DFT results

Task: estimate the rev-vdW-DF2 result for the band of the Si-H stretch of SiH bonded to Ge and two Si (one mode per cell) at the reacting site after the step SiH4(g) → SiH3* + H* (at the two atoms of one dimer (bare Si and bare Ge)) on otherwise H-terminated Si(001)-2×1 (2.4 nm² per periodic cell) (remark: the product may have lower forms).
Answer: mean bond length ⟨r⟩ of the stretching bonds 1.506 Å

Q: What does optB88-vdW//rev-vdW-DF2 give for Co(tmeda)Cl adsorbed on Co/Si-terminated CoSi(100) precovered with 16.6 Si per nm² (1.56 nm² cell, tmeda: tetramethylethylenediamine) (remark: the same calculation in rev-vdW-DF2 missed its lab check on clean surfaces; an adsorbed state may be short-lived)?
A: The formation energy relative to Co(s), CH4(g), NH3(g), HCl(g) and H2(g) is 2.63 eV.

Q: What does r2SCAN+rVV10 give for the band of the symmetric C-H stretch of CH3 bonded to N (3 modes per cell) at the reacting site after the step O-H* + Hf(NEtMe)4 → O-Hf(NEtMe)3* + HNEtMe on α-cristobalite SiO2(101) with a single-silanol density of 4.9 nm⁻² (1.6 nm² per periodic cell) (remark: such values missed their lab check in r2SCAN+rVV10; the product may have lower forms)?
A: The harmonic vibrational frequency (intensity-weighted average) is 2928 cm^-1, the anharmonic frequency (Morse estimate) is 2797 cm^-1 and the ω_harm (D in place of H) is 2106 cm^-1.

Task: estimate the LAK on r2SCAN geometries result for a Ga atom (neighbours O at 1.78, 1.79 and 1.89 Å; nearest metal Zn at 2.73 Å; 1.83 Å from the defect) at an O vacancy holding one H (charge 0; as H on metal; the missing O was bonded to 1 In and 2 Ga; nearest metals In at 1.5 Å, Ga at 1.8 Å, Zn at 2.3 Å, Ga at 2.8 Å and Zn at 3.7 Å) in amorphous indium gallium zinc oxide with an atomic ratio of In:Ga:Zn = 1:2:1 (remark: not checked against measurements; a learned potential made the glass; the isotropic part lacks core polarization; this form is never the stable one in HSE06).
Answer: A_iso(⁶⁹Ga) 444 MHz, smallest-magnitude principal value of the ⁶⁹Ga hyperfine tensor 390 MHz, ⁶⁹Ga hyperfine tensor eigenvalue of second-largest magnitude 395 MHz and largest-magnitude principal value of the ⁶⁹Ga hyperfine tensor 546 MHz

Q: What does ωB97M-V//ωB97X-D3(BJ) give for the reactant complex of the gas-phase protolysis RhF6 + HI → RhF5I + HF (quartet) (remark: not checked against measurements)?
A: The relative enthalpy ΔH at 298 K (isolated reactants taken as zero) is -132.9 kJ mol⁻¹.

Task: estimate the HSE06 hybrid DFT result for a N substitutional on O in Pb2ZrTiO6 (lead zirconium titanium oxide) [R3m, no. 160] (at the 9b position, nearest neighbors 1 Zr, 1 Ti and 1 Pb, mean distance 2.19 Å) (remark: the host's gap is unsure; not checked against measurements).
Answer: charge-state transition level (+4/−1) referenced to the VBM 1.31 eV and charge-state transition level (+4/−1) under the CBM 2.62 eV

Q: What does B2GP-PLYP-D3(BJ)//ωB97X-D3(BJ) give for the gas-phase dissociative electron attachment e⁻ + MgMe(NH2) → MgMe⁻ + NH2 (remark: not checked against measurements)?
A: The thermochemical onset at 0 K is 2.78 eV.

Task: estimate the HSE06 hybrid DFT result for the Cl–O complex (Cl_{C}–O_{i}) in 4H-SiC (4H host, nearly Cs-symmetric S = 1/2 center at the carbon k site, net charge 0).
Answer: total spin-up minus spin-down population of the C atoms 0.29 electrons, total spin-up minus spin-down population of the Cl atoms 0.02 electrons, total spin-up minus spin-down population of the O atoms 0.00 electrons and total spin-up minus spin-down population of the Si atoms 0.69 electrons